With rev-vdW-DF2, we obtain for SiI2OCH3 on Si-terminated TaSi2(10-12) a O-Si bond length within the adsorbate of 1.79 Å and a longest Si-I bond length within the adsorbate of 2.63 Å.
Calculations on SiOC(CH3)(CHC(CH3)(O)) adsorbate on the Si-terminated (111) surface of NiSi2 with rev-vdW-DF2 yield a O-Si bond length within the adsorbate of 1.67 Å.
With rev-vdW-DF2, we obtain for SiI3OC(CH3)(CHC(CH3)(O)) adsorbed at the Co/Si-terminated (110) face of CoSi2 (remark: a lower, chelated state may have been missed) a O-Si bond length within the adsorbate of 1.62 Å and a longest Si-I bond length within the adsorbate of 2.53 Å.